crystal & case & theory & remark & IR band intensity per simulation cell (electric field along the surface normal) [km/mol] \\
\hline
amorphous SiO$_2$ with 2.1 OSiMe3/nm² and 2.1 OH/nm² & band of the antisymmetric Si-C stretch of CH3 bonded to Si (mixed with the rock of CH3 bonded to Si; 5 modes per cell), cell covering 1.5 square nanometres & rev-vdW-DF2 & not checked against measurements; one small patch, and a learned potential made the glass; less sure, as it couples to atoms that were held & 8.1 \\
hydroxylated (-111) face of monoclinic-phase HfO$_2$ with singly coordinated OH at 2.3 nm⁻² and bridging OH at 2.3 nm⁻² & band of the Hf-O stretch of O bonded to Hf and Mo (mixed with the skeletal bend at Mo bonded to five O; the lower in wavenumber of 2 such; 3 modes per cell) at the reacting site after the step O-MoO2Cl* + H2O → O-MoO2(OH)* + HCl (earlier: MoO2Cl2 binds at O-H and loses Cl as HCl), cell covering 1.3 square nanometres & rev-vdW-DF2 & not checked against measurements; the product may have lower forms; less sure, as it couples to atoms that were held & 2.4 \\
β-Si$_3$N$_4$(0001) surface terminated with 6.0 NH$_2$ and 6.0 NH per nm² & band of the N-H stretch of weakly hydrogen-bonded NH bonded to two Si (one mode per cell) at the reacting site after the step N-HfCl3* + N2H4 → N-HfCl2(NHNH2)* + HCl (earlier: HfCl4 binds at N-H and loses Cl as HCl), cell covering 1.5 square nanometres & DFT-PBEsol & not checked against measurements; the product may have lower forms & 19 \\
saturated GaAs(110) with one Ga–OH bond per topmost Ga and one As–H bond per topmost As & band of the O-H stretch of OH bonded to Ga (2 modes per cell) at the reacting site after the step O-H* + MoO2Cl2 → O-MoO2Cl* + HCl, cell covering 1.4 square nanometres & rev-vdW-DF2 & not checked against measurements; the product may have lower forms & 35 \\
bare Ru(0001) & band of the twist of CH2 bonded to C and three Ru (one mode per cell) at the reacting site after the step ZnEt2 → ZnEt* + Et*, 1.0 nm² cell & DFT-PBEsol & not checked against measurements; the product may have lower forms & 0.0 \\
hydroxylated MgO(111), with 13.1 bridging OH per nm² & band of the rock of CH3 bonded to N (the 2nd highest in wavenumber of 3 such; 3 modes per cell) at the reacting site after the step O-H* + Hf(NMe2)4 → O-Hf(NMe2)3* + HNMe2, 0.9 nm² cell & r2SCAN+rVV10 & not checked against measurements; the product may have lower forms & 5.7 \\
clean Mo(110) & band of the bend of CH bonded to two C and two Mo (mixed with the C-C stretch of CH bonded to two C and two Mo; the 3rd highest in wavenumber of 7 such; 2 modes per cell) at the reacting site after the step RuCp2 → Ru(C5H5)* + C5H5*, cell covering 1.1 square nanometres & r2SCAN+rVV10 & not checked against measurements; the product may have lower forms & 0.1 \\
clean Si(001)-2×1 & band of the wag of BH2 bonded to Si (one mode per cell) at the reacting site after the step BH3(g) → BH2* + H* (at the two atoms of one dimer (bare Si and bare Si)), 2.4 nm² cell & r2SCAN+rVV10 & not checked against measurements; the product may have lower forms & 4.2 \\
hydroxylated α-Al$_2$O$_3$(0001) slab bearing 15.3 bridging OH per square nanometer of surface & band of the bend of OH bonded to two Al (2 modes per cell) at the reacting site before the step O-H* + O-Hf(OH)3* → (O)2Hf(OH)2* + H2O (earlier: HfCl4 binds at O-H and loses Cl as HCl, then H2O replaces the grafted group's Cl with OH, releasing HCl (three times)), cell covering 1.4 square nanometres & DFT-PBEsol & not checked against measurements & 20 \\
hydroxylated m-ZrO$_2$(001) surface at a bridging OH coverage of 7.5 nm⁻² & band of the bend of OH bonded to two Zr (the 2nd highest in wavenumber of 3 such; 4 modes per cell) at the reacting site before the step O-H* + HfCl4 → O-HfCl3* + HCl, cell covering 1.1 square nanometres & DFT-PBEsol & not checked against measurements & 75 \\
clean Ir(111) & band of the C-C stretch of CH3 bonded to C (one mode per cell) at the reacting site before the step Et* + H* → C2H6 (earlier: C2H6 dissociates at a bond to H), cell covering 1.0 square nanometres & rev-vdW-DF2 & not checked against measurements & 2.0 \\
otherwise H-covered Si0.5Ge0.5(001)-2×1 & band of the antisymmetric Ge-H stretch of GeH3 bonded to Si (4 modes per cell) at the reacting site after the step Ge2H6(g) → GeH3* + GeH3* (at the two atoms of one dimer (bare Si and bare Si)), 2.5 nm² cell & r2SCAN+rVV10 & not checked against measurements; the product may have lower forms & 26 \\
clean Al(111) & band of the rock of CH3 bonded to Si (the highest in wavenumber of 3 such; 3 modes per cell) at the reacting site after the step SiMe3(NMe2) → SiMe3* + NMe2*, cell covering 1.1 square nanometres & DFT-PBEsol & not checked against measurements; the product may have lower forms & 64 \\
amorphous InGaZnO$_4$ with 6.9 OH/nm² & band of the Ga-O stretch of OH bonded to Ga (one mode per cell) at the reacting site after the step O-H* + Si(OEt)4 → O-Si(OEt)3* + EtOH, cell covering 1.2 square nanometres & rev-vdW-DF2 & not checked against measurements; one small patch, and a learned potential made the glass; the product may have lower forms & 14 \\
bare InAs(110) & band of the umbrella of CH3 bonded to Si (3 modes per cell) at the reacting site after the step SiMe3(NMe2) → SiMe3* + NMe2*, 1.6 nm² cell & rev-vdW-DF2 & not checked against measurements; the product may have lower forms & 8.6 \\
(111) surface of TiN with every site of the next N layer taken by NH & band of the Mo-N stretch of N bonded to Mo and three Ti (mixed with the symmetric Ti-N stretch of N bonded to Mo and three Ti; one mode per cell) at the reacting site after the step N-H* + MoO2Cl2 → N-MoO2Cl* + HCl, cell covering 0.9 square nanometres & rev-vdW-DF2 & not checked against measurements; an idealized termination; the product may have lower forms & 76 \\
4H-SiC(0001), with one OH on each top Si atom & band of the O-H stretch of hydrogen-bonded OH bonded to Si (the 3rd highest in wavenumber of 3 such; one mode per cell) at the reacting site after the step O-H* + Hf(NMe2)4 → O-Hf(NMe2)3* + HNMe2, 1.0 nm² cell & r2SCAN+rVV10 & not checked against measurements; an idealized termination; the product may have lower forms & 640 \\